| Formula | System | Functional | Remark | C_Q(¹⁷O) [MHz] | Asymmetry η$_Q$ of the quadrupole coupling tensor |
|---|---|---|---|---|---|
| amorphous InGaZnO4 of low density (4.75 g/cm³) | O atom (bonded to 2 In and 2 Zn; 3.79 Å from the defect) at an O vacancy (charge 0; the missing O was bonded to 2 In, 1 Ga and 1 Zn; nearest metals Zn at 1.8 Å, Ga at 1.9 Å, In at 2.6 Å, In at 2.6 Å and Ga at 3.3 Å) | DFT (r2SCAN) | such values missed their lab check; a learned potential made the glass | 2.60 | 0.39 |